First-principles data

formula  symmetry  case  method  remark  result
amorphous In-Ga-Zn oxide (In:Ga:Zn = 1:1:2)  -  In atom (bonded to 5 O and 1 H; to 5 O without the defect; 1.87 Å from the defect) at interstitial H (charge -1; as H on metal; nearest metals Ga at 1.7 Å, In at 1.9 Å, Zn at 2.8 Å, Zn at 2.9 Å and Zn at 3.2 Å)  HSE06 on r2SCAN geometries  such values missed their lab check, which had only other elements; a learned potential made the glass; usually not the lowest form at this charge; the sign means little, as η is near 1  ¹¹⁵In nuclear quadrupole coupling constant (C_Q) -264 MHz
amorphous In-Ga-O with In:Ga = 3:1  -  O atom (bonded to 3 In and 1 Ga; 3.54 Å from the defect) at interstitial H (charge +1; as a hydroxyl; nearest metals In at 2.4 Å, In at 2.6 Å, In at 2.6 Å, In at 2.8 Å and In at 2.9 Å)  r²SCAN  not checked against measurements; a learned potential made the glass; without the cell's charged background, about 0.2 eV higher per unit of positive charge; with the core hole its sign may differ  O 1s binding energy shift in the initial-state approximation, relative to the O mean in the pristine film 0.93 eV; ΔE_B(O 1s, initial state) with respect to the same site in the defect-free cell 0.33 eV
amorphous In-Zn-O with In:Zn = 1:2  -  Zn atom (bonded to 4 O; to 5 O without the defect; 2.67 Å from the defect) at interstitial H (charge -1; as H on metal; nearest metals Zn at 1.7 Å, In at 2.0 Å, Zn at 2.7 Å, In at 2.8 Å and Zn at 2.9 Å)  HSE06 on r2SCAN geometries  such values missed their lab check; a learned potential made the glass; usually not the lowest form at this charge; includes a lasting rearrangement of the glass; the sign means little, as η is near 1  ⁶⁷Zn NMR quadrupolar coupling parameter C_Q -19.0 MHz
surface reaction SiH3CH3(ads) → SiH2CH3(ads) + H(ads) on Ni/Si-terminated NiSi(111) initially covered with CH3 at 5.2 per nm²  -  1.16 nm² of surface per periodic cell  rev-vdW-DF2  this method missed its lab check on clean surfaces' barriers; DFT didn't follow the whole path  forward barrier E_a,fwd, referenced to the adsorbed reactant 0.53 eV; activation energy of the reverse reaction from the separately adsorbed products 0.60 eV; difference in gas-referenced transition-state energy between the covered and clean surfaces (covered − clean) 0.46 eV
reaction Al(C2H5)(dmap)* → Al(C2H5)* + dmap* on Al/Cu-terminated θ-CuAl2(101)  -  dmap: 1-dimethylamino-2-propoxide  r2SCAN+rVV10//rev-vdW-DF2  the same calculation in rev-vdW-DF2 missed its lab check  forward barrier E_a,fwd, referenced to the adsorbed reactant 1.58 eV
alpha-AlF3 (01-12), 5-fold coordinated site  -  ligand transfer F* + NbCl5 → Cl* + NbFCl4, which hands Cl to a top Al atom (originally bonded to 5 F), simulation cell with a 1.92 nm² cross-section parallel to the surface  ωB97M-V//r2SCAN+rVV10  not checked against measurements  energy of the lowest-energy bound state located relative to the separated reactants -2.14 eV
polar orthorhombic (Pca21) ZrO2 with Lu on 6.25% of the cation sites and compensating vacancies on 1.56% of the O sites  -  clamped to the polar phase's (001) plane at +2% biaxial strain, in its own lowest orientation, one quasi-random Zr30Lu2O63 cell  r2SCAN+rVV10  not checked against measurements  relative energy (polar Pca2_1 film = 0) -13.9 meV per formula unit
Si (silicon)  -  nearest-neighbor Ni_i–Se_Si pair, charge +2, atom: Ni with 5 Si at 2.31 to 2.42 Å and 1 Se at 2.33 Å, part of the defect  PBEsol ΔSCF on r2SCAN geometries  such values missed their lab check, which had only other elements; one k-point can split like atoms by about 0.3 eV; less sure, as charge may have moved towards the hole  Ni 2p core-level binding energy shift relative to interstitial Ni in charge state 0 0.74 eV
cubic PtAl2 (platinum dialuminide)  Fm-3m, #225  point defect Ni_Al  r²SCAN  -  QTAIM atomic charge q(Ni) 0.11 e; Ni magnetic moment 0 μ_B; trace of the relaxation volume tensor -4.6 Å³; d_min(Ni-Pt) 2.53 Å; d_min(Ni-Al) 2.92 Å
cyclo[C(CH3)(SiI)CHCHCHCH] adsorbed on the mixed Sc/Si termination of ScSi(010), axes labelled c < a < b  -  -  rev-vdW-DF2  some starts fell apart, so it may be short-lived  shortest adsorbate-surface Si-Si bond length 2.57 Å; minimum bond length from adsorbed-species silicon to surface scandium 2.58 Å; minimum bond length from adsorbed-species iodine to surface scandium 2.90 Å; minimum bond length from adsorbed-species carbon to surface scandium 2.15 Å; minimum bond length from adsorbed-species hydrogen to surface scandium 1.97 Å; longest C–C bond in the adsorbed species 1.55 Å
Ru(0001) surface with a (2×2) overlayer of O in hcp hollows at 0.25 ML coverage  -  gain peak (mostly the rock of CH3 bonded to N) in the infrared difference spectrum (after less before, reacting groups only, field normal to the surface, 20 cm-1 line width) of the step SiMe3(NMe2) → SiMe3* + NMe2*, cell covering 1.0 square nanometres  r2SCAN+rVV10  such values missed their lab check in r2SCAN+rVV10; the product may have lower forms  band position (harmonic approximation) 1209 cm^-1
amorphous In-Ga-Zn-O (In:Ga:Zn = 2:3:1)  -  O atom (bonded to 1 In, 1 Ga and 1 Zn; 2.59 Å from the defect) at an O vacancy (charge 0; the missing O was bonded to 2 In and 2 Ga; nearest metals Ga at 1.6 Å, In at 2.0 Å, In at 2.2 Å, Ga at 2.2 Å and Zn at 3.5 Å)  r²SCAN  not checked against measurements; a learned potential made the glass; with the core hole its sign may differ  O 1s binding energy shift in the initial-state approximation, relative to the O mean in the pristine film 0.00 eV; ΔE_B(O 1s, initial state) with respect to the same site in the defect-free cell 0.14 eV
amorphous indium silicon oxide (In:Si = 14:1 in atomic ratio) with interstitial hydrogen  -  number of atoms: 152, sample index: 4  HSE06  a learned potential made the glass; not checked against measurements; the RPA puts such levels lower in energy  E_CBM − ε(+1/-1) for the lowest-energy site at each q (hydride only at q = -1) -1.43 eV; +1/-1 transition level depth below the conduction band edge, from the global-minimum site of each charge state -0.90 eV
gas-phase dissociative electron attachment e⁻ + AsH(NEt2)2 → AsH(NEt2) + NEt2⁻  -  -  r2SCAN-D4//ωB97X-D3(BJ)  not checked against measurements  0 K thermochemical threshold energy 1.31 eV
gas-to-solid reaction forming one NiSi2(s) from Ni(CH2CHCH2)2(g) and 4 SiH4(g), with 2 SiH3CH2CHCH2(g) and 5 H2(g) as by-products  -  -  CCSD(T) with measured sublimation enthalpies and rev-vdW-DF2's formation energy of the solid  -  reaction enthalpy at 298 K -2.70 eV
fluorinated wurtzite ZnO(10-10) with 11.9 F per nm²  -  W atom (in F6W; bonded to 6 F, and to O of the surface) of reacted WF6 (split into F5W (on O and Zn) and F (on Zn)), areal coverage of 0.75 per square nanometer  r2SCAN ΔSCF on r2SCAN+rVV10 geometries  its lab check passed, but had no case like this; the surface is metastable, as it has a lower form; its calibration, in a metal, may not carry over; other products may be lower; less sure, as electrons probably drifted into a level that the hole pulls down; functionals disagree widely; less sure for a transition metal in a compound  BE(W 4f7/2) relative to E_vac of the surface prior to adsorption (single-line experimental calibration) 43.85 eV